Calculated properties

When LiAs3O8 (C2/m) (+3% biaxial strain in the (001) plane) is calculated with rMGGAC, the theoretical band gap is 1.90 eV. When tetragonal Co1 Os1 Sn4 (#97) is calculated with WC, the theoretical band gap is 0.00 eV. When Ca2CuF8 (C2/m) is calculated with LC-ωPBE, the theoretical band gap is 6.62 eV. We ran DFT-HSE06 on orthorhombic Be2 Pb3 S3 Se2 (#44) and found that its theoretical band gap is 0.25 eV. When trigonal Ga1 In2 S1 Se2 (#156) (at a pressure of 1.5 GPa) is calculated with DFT (LDA), the theoretical band gap is 0.43 eV. When tetragonal Pb4 S3 Se2 Sn1 (#139) (-2% [110] uniaxial strain) is calculated with N12, the theoretical band gap is 0.20 eV. When cubic Mn1 Ni7 (#225) is calculated with DFT-HSE06, the theoretical band gap is 0.00 eV. We ran HSE03 on tetragonal Cd5 S4 Se1 (#87) (-1% [001] uniaxial strain) and found that its theoretical band gap is 0.75 eV.